Computed values

When BaMgAlSn2 (space group I-4m2, No. 119) is calculated with DFT (r2SCAN), the permittivity at 633 nm (ε1) is 9.6 and the permittivity at 633 nm (ε2) is 22.
When PbAlCl5 (space group C2/c, No. 15) is calculated with r²SCAN+rVV10, the nearest neighbours (Al–Cl) is 2.15 Å and the nearest neighbours (Pb–Cl) is 2.75 Å.
We ran r²SCAN shifted to the HSE06 gap on Ba3Cu2HgO6 (space group P4/mmm, No. 123) and found that its refractive index at long wavelengths is 2.29, its electronic permittivity is 5.23, its refractive index at 589 nm is 2.60, its birefringence at long wavelengths is 0.234, its birefringence at 589 nm is 0.570 and its onset of direct absorption at 1 per μm is 2.70 eV.
When MgB2O4 (magnesium metaborate) (space group Pbcn, No. 60) is calculated with r²SCAN + SOC, the r2SCAN gap with the coupling is 5.88 eV.
We ran DFT (r2SCAN) on Mn2Rh9Zn (space group P4/mmm, No. 123) and found that its net moment is 0.00 μB/atom.
When Cd2PtPuO6 (space group C2/m, No. 12) is calculated with r²SCAN+U, the resistivity times mean free path along worst axis is 934 ×10⁻¹⁶ Ω m² and the spin polarisation of current is 100 %.
We ran r²SCAN+rVV10 on NaTlRuCl6 (space group C2) and found that its net moment is 0.00 μB/atom.
When antiperovskite Nd3PbN (space group Pm-3m) is calculated with r²SCAN+rVV10, the bulk modulus is 85 GPa.
We ran GW (G0W0 from r²SCAN) on Co2B2O5 (cobalt pyroborate) (space group P-1, No. 2) and found that its computed band gap is 3.96 eV.
When Y3RhIr2Zn2Sn (space group Amm2, No. 38) is calculated with DFT (r2SCAN), the reflectance (450 nm) is 52 %, the reflectance (550 nm) is 51 %, the reflectance (633 nm) is 53 % and the reflectance (650 nm) is 55 %.
When Fe4Rh3Pd (space group P4/mmm) is calculated with DFT (r2SCAN), the magnetisation is 1.78 T and the spin polarisation at Fermi level is -78 %.
We ran hybrid DFT (HSE06) on Ba2RuNbO6 (space group Fm-3m, No. 225) and found that its computed least direct gap is 1.64 eV.
When Ba2AuTe2F2 (space group P-4m2) is calculated with r²SCAN+rVV10, the field gradient Vzz (Ba) is 5.88 ×10²¹ V/m², the field gradient's asymmetry (Ba) is 0.37, the quadrupole coupling size (Ba) is 33.5 MHz, the highest NQR line (Ba) is 17.1 MHz, the field gradient Vzz (Te) is -33.1 ×10²¹ V/m² and the field gradient's asymmetry (Te) is 0.55.
We ran DFT (r2SCAN) on Y5Co2Ir (space group I4/mcm, No. 140) and found that its states at the Fermi level is 0.74 per eV per atom.
We ran DFT (r2SCAN) on BaSrPtAu (space group P3m1, No. 156) and found that its permittivity at 633 nm (ε1) is -3.0 and its permittivity at 633 nm (ε2) is 7.9.
When Ta12P7 (space group P-6, No. 174) is calculated with DFT (r2SCAN), the states at the Fermi level is 0.31 per eV per atom.
We ran DFT (r2SCAN) on InCr5Se8 (space group C2/m, No. 12) and found that its elastic constant (C44) is 28.8 GPa, its elastic constant (C55) is 26.0 GPa, its elastic constant (C66) is 31.5 GPa, its elastic constant (C15) is 6.8 GPa, its elastic constant (C25) is 5.8 GPa and its elastic constant (C35) is 10.9 GPa.
We ran DFT (r2SCAN) on the 193Ir Mössbauer effect in La2IrSn (space group Cmcm, No. 63) and found that its isomer shift against Ir metal (Ir) is 2.87 mm/s.
We ran DFT (r2SCAN) on marcasite-type osmium diantimonide and found that its bulk modulus is 139 GPa.
We ran DFT (r2SCAN) on NbPdAuZn (space group P4mm, No. 99) (remark: metallic, and in good metals electrons carry most of the heat) and found that its bulk over shear modulus is 2.81, its longitudinal sound speed is 4.54 km/s, its transverse sound speed is 2.23 km/s, its mean sound speed is 2.51 km/s, its Debye temperature is 298 K and its minimum lattice thermal conductivity is 0.80 W/(m K).
We ran DFT (r2SCAN) on W5Cr (space group Cmmm) and found that its nearest neighbours (W–Cr) is 2.66 Å and its nearest neighbours (W–W) is 2.69 Å.
We ran DFT (r2SCAN) on VW3P8 (space group Cm, No. 8) and found that its net moment is 0.05 μB/atom.
When Ba2F5 (space group Ibam) is calculated with DFT (r2SCAN) (remark: metallic, and in good metals electrons carry most of the heat), the bulk over shear modulus is 2.28, the longitudinal sound speed is 4.34 km/s, the transverse sound speed is 2.28 km/s, the mean sound speed is 2.55 km/s, the Debye temperature is 296 K and the minimum lattice thermal conductivity is 0.75 W/(m K).
We ran r²SCAN+U on FrCoF4 (space group P-1, No. 2) and found that its energy of formation is -2.48 eV/atom.